First-principles data

formula & symmetry & functional & volume [Å³ per atom] \\
\hline
cubic V3Te & Pm-3m & r2SCAN & 15 \\